Calculated properties

1. AlGaN₂ (P3m1, no. 156): r²SCAN calculated smallest direct gap 3.395 eV
2. LaNiSn (Pnma, no. 62): PBE volume 22.6 Å³/atom
3. CaScMnO₄ (P2₁2₁2₁, no. 19): PBE+U formation energy -2.99 eV/atom
4. TaSbSe₅ (Pm, no. 6), P = 12 GPa: PBE density of states within about 0.2 eV of the Fermi level 0.413 states/eV per atom
5. Zr₂SnPtS₈ (C2/c, no. 15): revPBE (remark: doubtful: it includes the strain energy of another functional's geometry) formation energy -0.87 eV/atom
6. Cs2CdSnCl6 (P4/mmm): PET-OMAD-S (machine-learned potential) bulk modulus 28 GPa
7. HfZrGe₂O₈ (I4̄, no. 82), -3% (001) biaxial strain: r²SCAN volume 10.0 Å³/atom
8. HfVNb₂N₄ (P2/m, no. 10), at the lattice parameters of HfTaNb₂N₄: r²SCAN magnetic moment 0.17 μB/atom